DFT results

crystal	space group	system	functional	remark	result
Sr₂In₂O₅	C2/m	Li atom occupying a Sr lattice site (Li_Sr)	r2SCAN with HSE06 band edges	further charges may be stable	ZPL (e⁻ capture at q = 0) 2.00 eV; Franck-Condon shift dFC for capture of an electron by a center of charge 0 0.90 eV; average phonon energy ⟨ħω⟩ for electron trapping at a defect of charge 0 46 meV; HR factor S, lower limit (e⁻ capture, charge state 0) 19.6; classical electron capture barrier ΔEb (initial charge 0) 0.33 eV; peak photon energy emitted if electron capture by the 0 charge state is radiative 1.09 eV
Ti4CN3	P2/c	(010) surface, ending in Ti2N2 over Ti2CN	DFT (r2SCAN)	-	Ti surface-atom displacement along the outward normal, referenced to the slab center -0.14 Å; N surface-atom displacement along the outward normal, referenced to the slab center -0.07 Å
BaAg₂MgV₂O₈	P-3	vacant Ag site (Va_Ag), in equilibrium with the phases into which the crystal would decompose	r2SCAN with HSE06 band edges	further charges may be stable	defect formation energy at mid-gap -0.07 eV
SrCo₂Al₉	P6/mmm	Sn in dilute solid solution	DFT (r2SCAN)	it replaces Al	ΔH_sol at saturation 0.37 eV; solute-induced volume change 5.3 Å³ per solute atom
MnCu3	Pm-3m	(110) surface, ending in half a plane of Cu over MnCu	DFT (r2SCAN)	-	work function 4.47 eV
cubic scandium oxide	-	interstitial Zn (Znᵢ)	hybrid DFT (HSE06)	further charges may be stable	(2+/0) level relative to the valence band maximum 4.57 eV; (2+/0) level's depth below the conduction band minimum 1.15 eV; (0/2-) level relative to the valence band maximum 5.36 eV; (0/2-) level's depth below the conduction band minimum 0.35 eV
(103) Sr₂Cu₂CoO₂Se₂ surface	I4/mmm	top layer CoO, then SrCu and, on the other side, top layer SrCu, then OSe₂	DFT (r2SCAN)	-	surface energy γ̄ (mean of top and bottom surfaces) 0.72 J/m^2; filled surface-state position with respect to the VB maximum 0.33 eV; directionally averaged mean tensile surface stress f 0.9 N/m
Ba3Bi0.5Sb0.5N	P63/mmc	random alloy	r2SCAN+rVV10	-	atomic volume 33.0 A^3/atom
CoNb₂S₆	P-1	-	r2SCAN+rVV10	-	distance of closest approach between atoms of different layers 3.30 Å
β-Ga2O3	C2/m	C on O's site next to a vacancy of O	hybrid DFT (HSE06)	-	(2+/0) level relative to the valence band maximum 2.79 eV; (2+/0) level's depth below the conduction band minimum 1.39 eV; (0/2-) level relative to the valence band maximum 3.73 eV; (0/2-) level's depth below the conduction band minimum 0.45 eV
HfPoS	P3m1	-	r2SCAN+rVV10	-	E_exf per unit area 19.1 meV/Å^2; E_exf per atom 80 meV atom⁻¹; N(EF) of the monolayer 0.25 per eV per atom; single-layer band overlap 0.22 eV; vacuum level shift ΔE_vac across the layer 0.36 eV
β-silicon nitride	-	pair made of interstitial H and interstitial H (Hᵢ–Hᵢ)	hybrid DFT (HSE06)	-	(2+/0) level relative to the valence band maximum 1.39 eV; (2+/0) level's depth below the conduction band minimum 4.38 eV; (0/2-) level relative to the valence band maximum 5.03 eV; (0/2-) level's depth below the conduction band minimum 0.75 eV